Simulation summary

Q: What does r²SCAN+rVV10 give for monoclinic Bi2Sn2Hg (space group C2/m, monoclinic)?
A: The V/N is 28.7 Å3/atom.

Task: estimate the DFT (r2SCAN) result for NiPdPtAl (space group I-4m2).
Answer: magnetization M 0.14 μ_B/atom

Task: estimate the r²SCAN+rVV10 result for FrTiPo2 (space group C2/c).
Answer: mean atoms-in-molecules (AIM) basin volume for Fr 46.7 Å³, mean atoms-in-molecules (AIM) basin volume for Ti 14.7 Å³ and mean atoms-in-molecules (AIM) basin volume for Po 57.2 Å³

Q: What does DFT (r2SCAN) give for Mn6FePt (space group P4/mmm)?
A: The saturation magnetic polarisation Js is 1.02 T and the P(EF) is -35 %.

Q: What does hybrid DFT (HSE06) give for Li3GdSb2 (space group P-3m1)?
A: The calculated band gap is 0.19 eV.

Q: What does r²SCAN+rVV10 shifted to the HSE06 gap give for monoclinic NpScNa2Te4 (space group P2/m, monoclinic)?
A: The refractive index extrapolated to infinite wavelength is 2.73, the ε∞ is 7.47, the refractive index n (λ = 589 nm) is 3.41, the long-wavelength Δn is 0.305, the double refraction for 589 nm light is 0.921 and the E_onset (direct absorption, α = 1/μm) is 1.79 eV.

Q: What does r²SCAN+U give for orthorhombic cobalt sulfate (CoSO4) (space group Cmcm, orthorhombic)?
A: The Bader partial charge averaged over Co sites is 1.52 e, the Bader partial charge averaged over S sites is 4.10 e and the Bader partial charge averaged over O sites is -1.40 e.

Q: What does DFT (r2SCAN) give for hexagonal Zn6YBa2 (space group P6/mmm, hexagonal)?
A: The Bader partial charge averaged over Ba sites is 1.13 e, the Bader partial charge averaged over Y sites is 1.62 e and the Bader partial charge averaged over Zn sites is -0.65 e.

Task: estimate the r²SCAN+rVV10 result for FrNbOBr4 (space group C2).
Answer: ΔE(VB1–VB2) 0.10 eV

Q: What does DFT (r2SCAN) give for tetragonal Pd4CaSb2 (space group P4_2/mnm, tetragonal)?
A: The NN Pd–Sb separation is 2.66 Å and the NN Ca–Sb separation is 3.20 Å.

Q: What does r²SCAN+U give for tetragonal Mo2PaCaO8 (space group I-4, tetragonal)?
A: The O 2p orbital occupancy per atom is 4.8 and the centre of gravity of the occupied O 2p states with respect to the top of the valence band is -4.28 eV.

Q: What does r²SCAN+rVV10 give for monoclinic KGeI2Cl (space group P2_1/m, monoclinic)?
A: The formation energy per atom is -1.05 eV/atom.

Q: What does r²SCAN shifted to the HSE06 gap give for TlCd2SbO6 (space group R3)?
A: The calculated offset of the absorption onset above the band gap is 0.71 eV, the E_onset (direct absorption, α = 10/μm) is 2.95 eV, the direct contribution to the absorption coefficient at 589 nm is 0.75 per μm and the ideal PCE at 0.5 μm absorber thickness (direct transitions only) is 16.1 %.

Task: estimate the r²SCAN shifted to the HSE06 gap result for monoclinic AlNaAs2O7 (space group P2_1/c, monoclinic).
Answer: refractive index extrapolated to infinite wavelength 1.71, ε∞ 2.92, refractive index n (λ = 589 nm) 1.73, long-wavelength Δn 0.018, double refraction for 589 nm light 0.018 and Vd 55

Q: What does DFT (r2SCAN) give for Y3Zn2Al3 (space group Cmcm)?
A: The volume scaling exponent of the magnetic moment is 0.21 and the bulk modulus under hydrostatic loading is 74.0 GPa.

Q: What does DFT (r2SCAN) give for triclinic Pt2Pd6Cr (space group P-1, triclinic)?
A: The V/N is 14.9 Å3/atom.